Relaxed structures from a DFT study of these cases:
- a Si vacancy with added 2 H near the interface of SiO2 on the polar faces of 4H-SiC
- a Si vacancy near the interface of SiO2 on the polar faces of 4H-SiC

They can include metastable forms and reference structures, such as a clean host or a free molecule. Learned potentials proposed many of the starting structures, and made any amorphous part.

A periodic cell (C91H10O63Si119, charge -1, net moment 1 μB), relaxed in r2SCAN:
283
Lattice="11.0972 0 0 -0.4268 11.089 0 -0.8096 0.6209 25.9901" pbc="T T T"
C 4.062 4.619 0.493
C 4.936 1.613 0.618
C 3.172 7.619 0.633
C 7.952 1.036 0.724
C 1.878 2.371 0.746
C 0.965 5.292 0.717
C 6.153 6.854 0.699
C 8.267 9.022 0.69
C 2.311 10.55 0.746
C 10.843 0.103 0.756
C 10.002 3.044 0.774
C 7.025 3.881 0.775
C 9.176 6.059 0.807
C 0.176 8.28 0.795
C 5.299 9.804 0.77
Si 3.624 2.88 1.21
Si 2.75 5.841 1.156
Si 6.586 2.164 1.338
Si 5.731 5.12 1.29
Si 7.847 7.315 1.343
Si 4.874 8.076 1.33
Si 1.889 8.81 1.335
Si 7.025 10.314 1.258
Si 4.028 11.031 1.346
Si 1.451 0.651 1.367
Si 0.596 3.569 1.37
Si 8.729 4.309 1.383
Si -0.233 6.576 1.426
Si 9.973 9.491 1.367
Si 9.624 1.357 1.481
C 3.607 2.885 3.146
C 2.737 5.832 3.115
C 1.454 0.659 3.25
C 6.579 2.142 3.227
C 5.714 5.103 3.19
C 7.863 7.311 3.228
C 4.866 8.064 3.213
C 1.89 8.797 3.224
C 7.02 10.304 3.182
C 4.021 11.026 3.229
C 9.586 1.379 3.319
C 0.604 3.599 3.251
C 8.721 4.348 3.256
C -0.235 6.563 3.28
C 9.985 9.512 3.25
Si 3.169 1.168 3.846
Si 5.293 3.377 3.834
Si 2.326 4.114 3.809
Si 7.423 5.586 3.849
Si 4.432 6.332 3.817
Si 1.482 7.062 3.844
Si 6.577 8.563 3.832
Si 6.155 0.42 3.853
Si 0.194 1.886 3.911
Si 8.282 2.623 3.882
Si 10.431 4.835 3.885
Si 9.567 7.795 3.883
Si 3.59 9.298 3.858
Si 0.602 10.018 3.873
Si 8.71 10.742 3.89
C 6.147 0.408 5.746
C 5.289 3.372 5.734
C 2.321 4.115 5.723
C 7.42 5.587 5.741
C 4.43 6.335 5.721
C 1.471 7.065 5.741
C 6.569 8.557 5.731
C 3.161 1.164 5.751
C 0.179 1.889 5.787
C 8.276 2.623 5.763
C 10.422 4.841 5.764
C 9.563 7.799 5.766
C 3.583 9.296 5.753
C 0.597 10.022 5.768
C 8.702 10.747 5.772
Si 1.457 0.661 6.403
Si 9.557 1.387 6.384
Si 6.562 2.13 6.372
Si 3.589 2.884 6.382
Si 0.618 3.621 6.38
Si 8.706 4.352 6.371
Si 5.705 5.103 6.356
Si 2.737 5.834 6.378
Si -0.239 6.57 6.373
Si 7.843 7.319 6.364
Si 4.86 8.059 6.367
Si 1.881 8.791 6.388
Si 9.986 9.524 6.4
Si 6.992 10.27 6.393
Si 4.012 11.018 6.386
C 8.705 4.35 8.246
C 5.696 5.106 8.237
C -0.242 6.576 8.248
C 7.834 7.326 8.238
C 1.447 0.664 8.293
C 9.552 1.384 8.254
C 6.552 2.123 8.252
C 3.583 2.88 8.28
C 0.616 3.623 8.259
C 2.726 5.833 8.274
C 4.853 8.059 8.259
C 1.871 8.792 8.276
C 9.979 9.529 8.284
C 6.986 10.274 8.283
C 4.003 11.016 8.28
Si 6.964 3.855 8.836
Si 9.134 6.106 8.836
Si 7.847 0.916 8.911
Si 4.852 1.647 8.938
Si 1.879 2.395 8.931
Si 10.012 3.097 8.858
Si 4.001 4.604 8.919
Si 1.019 5.342 8.923
Si 6.131 6.827 8.888
Si 3.149 7.559 8.913
Si 0.161 8.295 8.914
Si 8.264 9.039 8.913
Si 5.277 9.781 8.919
Si 2.3 10.517 8.92
Si -0.696 11.257 8.921
C 10.022 3.081 10.717
C 6.952 3.85 10.682
C 9.127 6.11 10.682
C 7.847 0.928 10.813
C 1.872 2.403 10.835
C 3.999 4.607 10.823
C 1.008 5.34 10.836
C 6.121 6.83 10.778
C 3.138 7.562 10.807
C 0.144 8.29 10.806
C 8.253 9.036 10.81
C 5.269 9.783 10.817
C 2.29 10.519 10.807
C -0.707 11.26 10.815
C 4.845 1.648 10.862
Si 8.701 4.343 11.113
Si 1.434 0.667 11.424
Si 6.572 2.167 11.448
Si 5.734 5.094 11.391
Si -0.303 6.559 11.438
Si 7.837 7.284 11.397
Si 4.842 8.059 11.447
Si 1.847 8.794 11.43
Si 9.963 9.531 11.438
Si 6.977 10.279 11.436
Si 9.552 1.413 11.478
Si 3.566 2.898 11.506
Si 0.569 3.615 11.476
Si 2.724 5.841 11.468
Si 3.987 10.997 11.486
C 8.72 4.301 12.834
C 1.434 0.668 13.277
C 5.779 5.086 13.262
C 7.925 7.163 13.265
C 4.743 8.048 13.335
C 1.801 8.797 13.299
C 9.953 9.54 13.316
C 7.012 10.509 13.271
C 6.578 2.202 13.36
C 0.536 3.618 13.432
C 2.744 5.854 13.372
C -0.332 6.534 13.354
C 3.973 10.982 13.402
C 9.557 1.433 13.465
C 3.546 2.918 13.464
H 7.172 7.803 13.718
H 5.671 8.457 13.744
Si 7.61 5.386 13.806
Si 8.325 2.854 13.898
Si 10.159 4.777 13.878
Si 4.52 6.305 13.93
Si 1.379 7.069 13.927
Si 9.515 7.807 13.931
Si 0.557 10.039 13.911
Si 6.101 0.474 13.983
Si 3.124 1.144 13.969
Si 0.197 1.866 14.019
Si 5.31 3.426 13.958
Si 3.469 9.222 14.029
Si 8.683 10.752 14.009
Si 2.219 4.194 14.062
C 8.679 4.374 15.16
H 1.244 7.153 15.378
O 4.801 6.168 15.547
O 9.255 7.938 15.528
O 6.02 0.583 15.584
O 2.94 1.016 15.597
O 5.503 3.639 15.58
O 3.29 8.959 15.638
O 0.631 10.21 15.553
O 8.623 10.492 15.622
O 0.426 1.653 15.675
O 2.003 4.475 15.683
Si 1.527 0.529 16.25
H 8.647 4.418 16.244
Si 8.42 9.053 16.411
Si 5.21 4.926 16.524
O 6.884 8.69 16.653
Si 6.274 0.939 17.134
H 10.42 1.734 17.068
Si 2.435 5.14 17.114
O 2.495 6.75 17.092
Si 3.17 8.244 17.117
O 7.493 2.005 17.272
O 3.914 4.575 17.422
O 6.328 5.259 17.634
O 4.934 1.663 17.715
O 4.657 8.177 17.676
O 9.194 9.038 17.842
O 1.268 11.486 17.84
O 10.035 1.514 17.928
O 6.225 10.686 17.893
O 2.144 9.079 18.056
Si 5.953 9.064 18.204
O 1.546 4.578 18.346
Si 8.668 2.224 18.364
O 8.889 3.832 18.515
O 9.149 6.511 18.716
Si 8.635 8.038 18.997
Si 1.607 10.314 18.951
O 7.037 8.165 19.093
Si 4.634 2.278 19.186
Si 5.964 5.108 19.251
O 3.056 2.612 19.356
O 5.5 3.585 19.522
Si 8.824 5.127 19.483
Si 1.936 3.713 19.676
H 4.959 6.07 19.689
O 5.084 9.55 19.653
O 8.216 1.537 19.764
O 0.235 10.062 19.764
O 7.335 5.28 20.095
O 2.716 10.649 20.086
O 5.126 1.159 20.229
O 0.581 3.006 20.219
O 9.281 8.516 20.395
Si 4.324 10.675 20.45
O 9.863 4.888 20.696
O 2.461 4.696 20.889
Si -0.875 9.724 20.879
Si 8.725 1.187 21.25
Si -0.463 3.608 21.313
O 9.304 11 21.28
O 9.589 2.474 21.75
O 1.071 6.727 21.788
O 4.729 10.547 22.044
O 7.425 0.961 22.212
Si 1.675 5.271 22.184
O -0.134 9.111 22.199
O 0.456 4.224 22.526
Si 0.216 7.664 22.793
Si 5.666 11.48 22.973
O 9.973 6.825 23.213
O 2.566 5.507 23.518
O 5.163 1.481 23.724
O 8.824 4.465 24.09
O 1.152 7.874 24.109
O 4.169 3.681 24.219
O 9.744 2.029 24.325
O 5.104 5.982 24.317
O 3.942 8.177 24.276
O 6.68 8.242 24.282
O 2.383 10.107 24.328
O 8.72 10.361 24.335
O 6.177 10.664 24.275
O -0.004 11.253 24.328
O 2.613 1.587 24.361
Si 9.588 5.881 24.459
Si 3.71 5.154 24.601
Si 4.096 2.167 24.7
Si 5.326 7.508 24.819
Si 2.45 8.555 24.776
Si 7.313 9.673 24.821
Si 1.497 11.317 24.89
Si 9.627 11.623 24.881
Si 8.776 3.126 25.033
O 7.407 2.16 25.313
O -0.104 5.642 25.282
O 8.546 6.761 25.351
H 0.981 3.001 25.641
H 6.246 4.491 25.672
H -0.655 8.855 25.69
H 4.463 10.434 25.667

A periodic cell (C91H10O63Si119, charge -1, net moment 1 μB), relaxed in r2SCAN:
283
Lattice="11.0972 0 0 -0.4268 11.089 0 -0.8096 0.6209 25.9901" pbc="T T T"
C 4.062 4.619 0.493
C 4.936 1.613 0.618
C 3.172 7.619 0.633
C 7.952 1.036 0.724
C 1.878 2.371 0.746
C 0.966 5.291 0.717
C 6.153 6.853 0.699
C 8.268 9.022 0.69
C 2.311 10.55 0.746
C 10.844 0.102 0.756
C 10.002 3.044 0.774
C 7.025 3.881 0.775
C 9.177 6.058 0.807
C 0.176 8.28 0.795
C 5.3 9.803 0.77
Si 3.624 2.88 1.21
Si 2.75 5.841 1.156
Si 6.586 2.164 1.338
Si 5.731 5.12 1.289
Si 7.847 7.315 1.343
Si 4.874 8.076 1.33
Si 1.889 8.809 1.334
Si 7.026 10.314 1.258
Si 4.028 11.031 1.345
Si 1.452 0.65 1.368
Si 0.596 3.569 1.37
Si 8.729 4.309 1.383
Si -0.232 6.576 1.425
Si 9.974 9.491 1.367
Si 9.625 1.357 1.481
C 3.608 2.885 3.146
C 2.737 5.831 3.115
C 1.454 0.658 3.25
C 6.579 2.141 3.227
C 5.714 5.102 3.189
C 7.863 7.311 3.227
C 4.866 8.063 3.213
C 1.89 8.796 3.224
C 7.02 10.303 3.182
C 4.021 11.025 3.229
C 9.587 1.378 3.319
C 0.604 3.598 3.251
C 8.722 4.347 3.256
C -0.235 6.562 3.28
C 9.985 9.511 3.25
Si 3.17 1.167 3.847
Si 5.293 3.376 3.833
Si 2.326 4.113 3.809
Si 7.423 5.586 3.848
Si 4.433 6.331 3.817
Si 1.482 7.062 3.843
Si 6.578 8.563 3.831
Si 6.155 0.419 3.853
Si 0.195 1.885 3.912
Si 8.283 2.622 3.882
Si 10.431 4.834 3.884
Si 9.567 7.795 3.882
Si 3.591 9.298 3.858
Si 0.603 10.017 3.873
Si 8.711 10.742 3.891
C 6.148 0.407 5.746
C 5.29 3.37 5.734
C 2.321 4.114 5.724
C 7.421 5.587 5.74
C 4.43 6.334 5.721
C 1.472 7.064 5.74
C 6.569 8.557 5.731
C 3.162 1.163 5.752
C 0.179 1.888 5.788
C 8.276 2.621 5.762
C 10.423 4.841 5.763
C 9.564 7.799 5.765
C 3.583 9.295 5.753
C 0.598 10.021 5.769
C 8.702 10.746 5.772
Si 1.458 0.659 6.403
Si 9.557 1.386 6.385
Si 6.563 2.128 6.373
Si 3.589 2.883 6.382
Si 0.618 3.62 6.38
Si 8.706 4.351 6.368
Si 5.705 5.101 6.355
Si 2.738 5.833 6.378
Si -0.238 6.57 6.37
Si 7.843 7.319 6.361
Si 4.86 8.059 6.367
Si 1.882 8.79 6.388
Si 9.987 9.523 6.4
Si 6.993 10.269 6.394
Si 4.013 11.017 6.388
C 8.704 4.348 8.242
C 5.695 5.103 8.234
C -0.241 6.576 8.245
C 7.834 7.325 8.236
C 1.449 0.662 8.294
C 9.551 1.383 8.257
C 6.553 2.12 8.254
C 3.583 2.877 8.28
C 0.616 3.622 8.259
C 2.725 5.832 8.274
C 4.853 8.058 8.259
C 1.872 8.791 8.277
C 9.98 9.528 8.284
C 6.986 10.274 8.284
C 4.005 11.013 8.283
Si 6.964 3.853 8.834
Si 9.135 6.104 8.826
Si 7.847 0.913 8.919
Si 4.853 1.645 8.94
Si 1.879 2.394 8.931
Si 10.011 3.097 8.858
Si 4 4.601 8.917
Si 1.018 5.341 8.921
Si 6.13 6.824 8.882
Si 3.15 7.557 8.913
Si 0.162 8.294 8.915
Si 8.265 9.04 8.913
Si 5.28 9.778 8.925
Si 2.302 10.515 8.922
Si -0.695 11.256 8.922
C 10.019 3.084 10.718
C 6.951 3.848 10.68
C 9.129 6.107 10.67
C 7.847 0.921 10.823
C 1.871 2.402 10.836
C 3.996 4.603 10.821
C 1.004 5.34 10.835
C 6.119 6.823 10.77
C 3.139 7.558 10.807
C 0.146 8.29 10.807
C 8.254 9.039 10.81
C 5.276 9.777 10.826
C 2.293 10.517 10.808
C -0.705 11.261 10.816
C 4.846 1.645 10.863
Si 8.698 4.346 11.111
Si 1.437 0.665 11.425
Si 6.573 2.165 11.448
Si 5.732 5.088 11.387
Si -0.309 6.561 11.437
Si 7.83 7.288 11.378
Si 4.846 8.047 11.448
Si 1.852 8.791 11.432
Si 9.966 9.531 11.439
Si 9.553 1.415 11.478
Si 3.566 2.894 11.507
Si 0.567 3.615 11.477
Si 2.719 5.837 11.465
Si 6.985 10.283 11.455
Si 3.992 10.991 11.489
C 8.717 4.302 12.833
C 7.987 7.096 13.209
C 1.441 0.667 13.278
C 5.767 5.072 13.257
C 4.753 8 13.335
C 1.821 8.793 13.302
C 9.959 9.553 13.318
C 7.011 10.407 13.327
C 6.582 2.195 13.359
C 0.529 3.62 13.432
C 2.724 5.838 13.368
C -0.346 6.543 13.356
C 3.992 10.975 13.405
C 9.564 1.445 13.463
C 3.546 2.911 13.464
H 6.816 9.419 13.748
Si 7.586 5.386 13.814
H 5.732 8.236 13.756
Si 8.323 2.856 13.898
Si 10.15 4.786 13.879
Si 4.494 6.273 13.923
Si 1.376 7.07 13.928
Si 9.491 7.834 13.936
Si 0.57 10.037 13.912
Si 6.128 0.476 13.979
Si 3.134 1.134 13.97
Si 0.201 1.868 14.018
Si 5.311 3.412 13.956
Si 3.501 9.21 14.034
Si 8.695 10.784 14.006
Si 2.21 4.184 14.064
C 8.666 4.378 15.158
H 1.242 7.15 15.38
O 4.782 6.148 15.54
O 9.229 7.955 15.53
O 6.034 0.585 15.582
O 2.947 1.01 15.597
O 5.505 3.628 15.577
O 3.303 8.952 15.64
O 0.639 10.206 15.554
O 8.637 10.517 15.622
O 0.432 1.651 15.674
O 1.998 4.471 15.684
Si 1.532 0.526 16.249
H 8.631 4.421 16.243
Si 8.415 9.083 16.415
Si 5.204 4.913 16.521
O 6.876 8.728 16.654
Si 6.274 0.949 17.133
H 10.422 1.734 17.066
Si 2.433 5.136 17.115
O 2.499 6.746 17.094
Si 3.175 8.239 17.12
O 7.497 2.01 17.271
O 3.91 4.561 17.422
O 6.322 5.255 17.628
O 4.935 1.681 17.708
O 4.662 8.174 17.681
O 9.193 9.052 17.843
O 1.27 11.484 17.84
O 10.038 1.52 17.929
O 6.209 10.702 17.909
O 2.148 9.077 18.055
Si 5.95 9.075 18.209
O 1.543 4.577 18.347
Si 8.671 2.231 18.363
O 8.893 3.839 18.511
O 9.152 6.52 18.713
Si 8.636 8.046 18.994
Si 1.609 10.312 18.951
O 7.038 8.17 19.087
Si 4.633 2.283 19.183
Si 5.963 5.111 19.247
O 3.054 2.612 19.36
O 5.497 3.591 19.528
Si 8.825 5.135 19.478
Si 1.934 3.714 19.678
H 4.959 6.076 19.682
O 5.083 9.545 19.662
O 8.219 1.545 19.763
O 0.237 10.06 19.763
O 7.335 5.287 20.087
O 2.716 10.65 20.085
O 5.128 1.159 20.22
O 0.579 3.008 20.221
O 9.28 8.522 20.394
Si 4.324 10.677 20.45
O 9.862 4.894 20.694
O 2.46 4.698 20.889
Si -0.874 9.728 20.879
Si 8.726 1.193 21.25
Si -0.466 3.614 21.314
O 9.307 11.007 21.278
O 9.586 2.481 21.753
O 1.071 6.732 21.787
O 4.726 10.554 22.045
O 7.425 0.963 22.211
Si 1.675 5.276 22.184
O -0.137 9.114 22.199
O 0.454 4.231 22.526
Si 0.215 7.667 22.793
Si 5.667 11.484 22.974
O 9.973 6.826 23.213
O 2.566 5.511 23.518
O 5.167 1.485 23.726
O 8.825 4.465 24.09
O 1.15 7.876 24.109
O 4.165 3.682 24.219
O 9.745 2.029 24.325
O 5.104 5.982 24.317
O 3.942 8.177 24.276
O 6.68 8.242 24.282
O 2.384 10.107 24.328
O 8.721 10.361 24.334
O 6.178 10.664 24.274
O -0.003 11.252 24.328
O 2.614 1.587 24.361
Si 9.589 5.882 24.459
Si 3.709 5.155 24.601
Si 4.096 2.168 24.701
Si 5.327 7.508 24.819
Si 2.45 8.555 24.776
Si 7.314 9.673 24.82
Si 1.498 11.317 24.89
Si 9.627 11.623 24.88
Si 8.777 3.126 25.033
O 7.408 2.159 25.313
O -0.103 5.642 25.282
O 8.546 6.761 25.35
H 0.982 3.001 25.641
H 6.246 4.491 25.671
H -0.655 8.855 25.69
H 4.463 10.434 25.667

A periodic cell (C91H10O63Si119, charge -2), relaxed in r2SCAN:
283
Lattice="11.0972 0 0 -0.4268 11.089 0 -0.8096 0.6209 25.9901" pbc="T T T"
C 4.062 4.619 0.494
C 4.937 1.613 0.618
C 3.172 7.619 0.635
C 7.952 1.036 0.725
C 1.878 2.371 0.746
C 0.965 5.291 0.719
C 6.152 6.853 0.7
C 8.267 9.023 0.69
C 2.311 10.551 0.747
C 10.844 0.103 0.757
C 10.002 3.044 0.775
C 7.025 3.881 0.776
C 9.176 6.059 0.807
C 0.176 8.28 0.795
C 5.3 9.803 0.771
Si 3.624 2.88 1.214
Si 2.75 5.841 1.161
Si 6.587 2.164 1.342
Si 5.731 5.12 1.294
Si 7.846 7.316 1.346
Si 4.874 8.076 1.335
Si 1.889 8.81 1.339
Si 7.026 10.314 1.262
Si 4.029 11.031 1.35
Si 1.452 0.651 1.372
Si 0.597 3.569 1.374
Si 8.729 4.31 1.386
Si -0.233 6.576 1.429
Si 9.973 9.491 1.371
Si 9.624 1.357 1.485
C 3.607 2.884 3.146
C 2.737 5.831 3.115
C 6.578 2.141 3.227
C 5.713 5.102 3.19
C 7.862 7.311 3.227
C 4.865 8.064 3.213
C 1.89 8.797 3.225
C 7.02 10.303 3.182
C 4.021 11.025 3.229
C 1.454 0.658 3.25
C 9.586 1.378 3.319
C 0.604 3.598 3.251
C 8.721 4.347 3.256
C -0.236 6.562 3.28
C 9.985 9.511 3.25
Si 5.293 3.376 3.838
Si 2.326 4.113 3.814
Si 4.432 6.331 3.822
Si 1.481 7.062 3.848
Si 6.577 8.562 3.837
Si 6.155 0.419 3.858
Si 3.169 1.167 3.852
Si 0.194 1.885 3.917
Si 8.282 2.622 3.886
Si 10.431 4.834 3.889
Si 7.423 5.586 3.853
Si 9.567 7.795 3.888
Si 3.59 9.298 3.863
Si 0.602 10.017 3.879
Si 8.71 10.742 3.896
C 6.147 0.406 5.747
C 5.289 3.37 5.734
C 2.321 4.114 5.723
C 7.42 5.587 5.739
C 4.429 6.334 5.721
C 1.471 7.065 5.739
C 6.568 8.557 5.731
C 3.16 1.162 5.752
C 0.178 1.888 5.787
C 8.275 2.621 5.761
C 10.422 4.841 5.762
C 9.563 7.799 5.765
C 3.583 9.295 5.753
C 0.596 10.021 5.769
C 8.701 10.745 5.773
Si 1.456 0.659 6.41
Si 9.556 1.386 6.391
Si 6.562 2.128 6.379
Si 3.588 2.883 6.388
Si 0.617 3.62 6.386
Si 8.705 4.351 6.375
Si 5.705 5.102 6.362
Si 2.737 5.834 6.384
Si -0.239 6.571 6.378
Si 7.842 7.319 6.371
Si 4.86 8.059 6.376
Si 1.88 8.79 6.394
Si 9.985 9.522 6.409
Si 6.992 10.268 6.403
Si 4.013 11.016 6.394
C 8.703 4.348 8.239
C 5.695 5.104 8.233
C -0.242 6.577 8.244
C 7.833 7.325 8.235
C 1.447 0.662 8.293
C 9.55 1.383 8.255
C 6.552 2.119 8.252
C 3.582 2.877 8.279
C 0.615 3.622 8.257
C 2.724 5.832 8.272
C 4.853 8.057 8.26
C 1.87 8.791 8.276
C 9.977 9.527 8.286
C 6.986 10.272 8.286
C 4.003 11.013 8.283
Si 6.964 3.854 8.838
Si 9.133 6.106 8.842
Si 7.846 0.913 8.925
Si 4.852 1.646 8.944
Si 1.877 2.394 8.936
Si 10.009 3.098 8.862
Si 4 4.603 8.921
Si 1.015 5.343 8.928
Si 6.135 6.824 8.899
Si 3.149 7.557 8.919
Si 0.159 8.293 8.923
Si 8.263 9.034 8.931
Si 5.279 9.777 8.932
Si 2.299 10.515 8.927
Si -0.699 11.255 8.929
C 10.02 3.082 10.714
C 6.949 3.849 10.676
C 9.122 6.111 10.669
C 7.845 0.924 10.821
C 1.869 2.401 10.835
C 3.994 4.603 10.816
C 1.002 5.341 10.834
C 6.121 6.824 10.772
C 3.135 7.559 10.805
C 0.142 8.291 10.808
C 8.251 9.038 10.814
C 5.274 9.777 10.826
C 2.29 10.517 10.809
C -0.708 11.262 10.816
C 4.845 1.646 10.861
Si 8.7 4.352 11.114
Si 1.431 0.665 11.428
Si 5.732 5.095 11.389
Si -0.321 6.56 11.449
Si 1.846 8.789 11.436
Si 9.956 9.53 11.446
Si 9.55 1.419 11.485
Si 6.574 2.17 11.45
Si 3.564 2.896 11.507
Si 0.564 3.618 11.48
Si 2.716 5.837 11.467
Si 7.828 7.289 11.473
Si 4.848 8.042 11.454
Si 6.987 10.281 11.461
Si 3.991 10.991 11.49
C 8.708 4.303 12.829
C 5.769 5.075 13.249
C 1.434 0.665 13.28
C 7.878 7.193 13.266
C 4.739 8.009 13.332
C 1.815 8.794 13.304
C 9.947 9.547 13.315
C 6.999 10.418 13.325
C 6.579 2.201 13.357
C 0.528 3.621 13.431
C 2.728 5.839 13.365
C -0.338 6.549 13.357
C 3.986 10.98 13.403
C 9.556 1.447 13.467
C 3.544 2.912 13.46
H 5.746 8.205 13.711
H 6.834 9.409 13.709
Si 7.607 5.467 13.77
Si 8.318 2.88 13.898
Si 5.316 3.424 13.944
Si 10.142 4.799 13.87
Si 4.503 6.279 13.91
Si 1.367 7.065 13.923
Si 9.426 7.803 13.911
Si 0.551 10.027 13.909
Si 6.126 0.481 13.97
Si 3.129 1.137 13.963
Si 0.192 1.871 14.014
Si 3.498 9.21 14.027
Si 8.687 10.777 13.998
Si 2.21 4.188 14.054
C 8.668 4.405 15.149
H 1.258 7.146 15.377
O 4.775 6.151 15.536
O 9.289 7.95 15.537
O 6.026 0.59 15.577
O 2.945 1.015 15.594
O 5.498 3.626 15.573
O 3.307 8.964 15.643
O 0.636 10.205 15.554
O 8.63 10.505 15.618
O 0.427 1.651 15.675
O 2.011 4.47 15.682
Si 1.53 0.527 16.238
H 8.647 4.454 16.234
Si 8.441 9.059 16.397
Si 5.209 4.917 16.506
O 6.902 8.712 16.677
Si 6.271 0.947 17.122
H 10.416 1.714 17.051
Si 2.446 5.14 17.105
O 2.51 6.75 17.105
Si 3.187 8.243 17.113
O 7.488 2.015 17.276
O 3.922 4.568 17.425
O 6.328 5.256 17.62
O 4.932 1.675 17.711
O 4.672 8.179 17.683
O 9.207 9.052 17.843
O 1.273 11.486 17.834
O 10.038 1.519 17.922
O 6.21 10.703 17.902
O 2.161 9.077 18.06
Si 5.973 9.07 18.194
O 1.554 4.582 18.343
Si 8.671 2.228 18.356
O 8.896 3.833 18.521
O 9.158 6.517 18.716
Si 1.619 10.317 18.941
Si 8.647 8.048 18.987
O 7.05 8.176 19.105
Si 4.638 2.284 19.18
Si 5.962 5.114 19.232
O 3.059 2.612 19.367
O 5.499 3.594 19.527
Si 8.822 5.134 19.477
Si 1.94 3.719 19.67
H 4.959 6.077 19.674
O 5.099 9.549 19.663
O 8.225 1.541 19.762
O 0.253 10.068 19.769
O 7.331 5.289 20.083
O 2.727 10.659 20.078
O 5.137 1.166 20.225
O 0.582 3.017 20.216
O 9.3 8.514 20.391
Si 4.335 10.68 20.44
O 9.854 4.894 20.702
O 2.463 4.699 20.89
Si -0.864 9.726 20.873
Si 8.732 1.189 21.245
Si -0.465 3.615 21.308
O 9.311 11.001 21.278
O 9.596 2.474 21.751
O 1.072 6.731 21.789
O 4.729 10.558 22.042
O 7.433 0.964 22.212
Si 1.675 5.274 22.183
O -0.131 9.116 22.201
O 0.455 4.23 22.524
Si 0.216 7.668 22.792
Si 5.67 11.486 22.969
O 9.973 6.828 23.215
O 2.565 5.508 23.519
O 5.171 1.487 23.726
O 8.826 4.466 24.091
O 1.151 7.874 24.11
O 4.166 3.682 24.22
O 9.746 2.03 24.327
O 5.102 5.983 24.317
O 3.941 8.177 24.277
O 6.678 8.244 24.284
O 2.382 10.106 24.329
O 8.721 10.362 24.336
O 6.179 10.665 24.271
O -0.003 11.255 24.33
O 2.617 1.585 24.361
Si 9.589 5.882 24.46
Si 3.708 5.154 24.604
Si 4.099 2.168 24.703
Si 5.325 7.508 24.822
Si 2.449 8.555 24.78
Si 7.312 9.675 24.822
Si 1.498 11.317 24.893
Si 9.627 11.624 24.883
Si 8.777 3.126 25.036
O 7.409 2.16 25.314
O -0.103 5.643 25.282
O 8.545 6.76 25.35
H 0.981 3.001 25.642
H 6.246 4.49 25.672
H -0.655 8.855 25.69
H 4.464 10.435 25.667
